Calculated properties

r2SCAN predicts that an O atom (bonded to 1 In and 2 Ga; 2.58 Å from the defect) at interstitial H (charge -1; as a hydroxyl; nearest metals In at 2.5 Å, In at 2.5 Å, Ga at 2.5 Å, Ga at 2.6 Å and In at 2.6 Å) in amorphous indium-gallium oxide (1:2 In:Ga) (remark: such values missed their lab check; a learned potential made the glass; metals trap two of the electrons, and in HSE06 such forms are almost never as stable as charge +1) has a quadrupole coupling C_Q of ¹⁷O of 5.06 MHz and a field-gradient asymmetry η of 0.25.

PBEsol ΔSCF on r2SCAN geometries predicts that S at the O position complexed with Ba at the Hf position in baddeleyite-type hafnium oxide (charge -2, on the O site with 3 Hf at 2.04 to 2.14 Å, atom: Ba with 6 O at 2.37 to 2.67 Å and 1 S at 2.87 Å, part of the defect) (remark: such values missed their lab check, which had only other elements) has a core-level Ba 3d binding-energy shift (relative to Ba on Hf's site at charge -2) of 0.07 eV.